DFT results

When a neutral oxygen interstitial defect (O_i) in AuSn3Sb in P1, #1 (30 atoms/cell) is calculated with HSE06, the density of states within about 0.4 eV of the Fermi level is 0.373 states/eV per atom.

We ran MACE-MPA-0 (machine-learned potential) on a neutral oxygen interstitial defect (O_i) in SrPdAg4 in P-6m2, #187 (36 atoms per supercell, pure elements as reference) and found that its formation energy is -1.86 eV.

We ran r2SCAN on the (100) facet of Y2Rh2Au in P4/mbm, #127 (3.6 Å thick) and found that its surface energy is 1.39 J/m².

We ran HSE06 on the (100) facet of ordered Mg0.25Cd0.25Zn0.5O in I-4m2, #119 (8.8 Å thick) and found that its mean distance to the nearest neighbour is 2.096 Å, its distance between the film's outermost nuclei is 6.985 Å and its shortest distance between two atoms is 2.023 Å.

When a (001) thin film of InSe (indium(II) selenide) (about 9 Å thick, with lead in place of the outermost indium) is calculated with HSE06, the calculated band gap is 0.00 eV.

When a substitutional iridium impurity at the arsenic site (Ir_As) (site 3 of 4) in AsS2 in P21, #4 (1 in every 8 substituted) is calculated with rVV10, the substitution energy is 0.55 eV.

When the (110) facet of TiCo2Al3 in P4/mmm, #123 (4.0 Å thick) is calculated with HSE06 (remark: doubtful), the spin polarisation near the Fermi level is -7.15 %.

We ran PBEsol on ZnSnAsSb in Cc, #9 and found that its formation energy is -0.07 eV per atom.

When Ga3Al4As7 in I-4m2, #119 is calculated with r2SCAN, the lattice constant a is 4.013 Å and the lattice constant c is 39.69 Å.

We ran LDA (VWN) on Mn3Co in P63/mmc, #194 and found that its density of states within about 0.2 eV of the Fermi level is 1.126 states/eV per atom.

We ran PBEsol on ordered Cd0.8Hg0.2Se0.2Te0.8 in P1, #1 and found that its calculated gap between filled and empty levels is 0.174 eV.

When a substitutional phosphorus impurity at the arsenic site (P_As) (next to 2 Si) in Ba3Si2As4 in C2/c, #15 (1 in every 16 substituted) is calculated with HSE06, the lattice constant a is 9.593 Å, the lattice constant b is 17.53 Å, the lattice constant c is 7.756 Å, the mean distance from the doped site to its 2 nearest neighbours is 2.305 Å and the change in volume per atom is -0.382 %.